DFT results

Crystal & Theory & Remark & Result \\
\hline
I-4 ZnIn2Se4(100) on P-4m2 AlInP2(100) [zincblende (110)] & r2SCAN+rVV10 with HSE06 band edges & - & valence-band edge of ZnIn2Se4 above that of AlInP2 -0.203 eV; conduction-band edge of ZnIn2Se4 above that of AlInP2 -0.574 eV \\
Pnnm PtGe2(110)/Pmc21 AlInN2(100) [wurtzite (11-20)] junction & r2SCAN+rVV10 & this method failed a lab check: work of separation & ideal work of separation 2.05 J/m^2 \\
film of InW on a-ZrO2 & r2SCAN with HSE06 band edges & a learned potential made the glass; doubtful & hole Schottky barrier 3.87 eV \\
Fm-3m GeTe(110)/Pmc21 ScAlN2(010) [wurtzite (10-10)] junction & r2SCAN+rVV10 & - & ideal work of separation 1.59 J/m^2; shortest film–substrate distance 1.93 Å; interface dipole barrier 2.31 eV \\